r2SCAN+rVV10 predicts that a neutral C atom on N's site in clean GaN(000-1)-(2×2) surface with Ga adatoms (slab model with a 1.05 nm² lateral cell) (remark: this method missed its lab check; the polar slab has an unscreened field) has a segregation energy from the fifth atomic layer to the top atomic layer (a site that bears an adatom) (negative if favourable) of -0.78 eV, a segregation energy from the fifth atomic layer to the top atomic layer (a threefold site) (negative if favourable) of -0.62 eV and an energy change on moving the solute from the fifth to the third atomic layer (negative if favourable) of -0.32 eV.